Calculated properties

Within r2SCAN meta-GGA, Eu2ZrNb2O10 (C2/c) is found to have a mean atomic volume of 12.5 Å^3/atom.
As measured, BaMg2Sb2 (P-3m1) has a density of 4.47 g/cm³ (Al2CaSi2 type, X-ray density). BaMg2Sb2 (P-3m1) was studied in rev-vdW-DF2, where its density ρ equals 4.43 g/cm³ and its energy above the convex hull of competing phases equals -101 meV/atom.
filled skutterudite SmFe4P12 was studied in r2SCAN meta-GGA, where its ΔEf equals -0.55 eV atom⁻¹.
Cr2O3(AsO4) (P1) was studied in r2SCAN+U (remark: the magnetic order is undecided), where its maximum magnetic moment on an individual atom equals 2.31 μ_B, its saturation magnetisation μ_0M_s equals 0.25 T and its lowest energy among non-FM spin configurations, referenced to FM equals 1 meV per magnetic atom.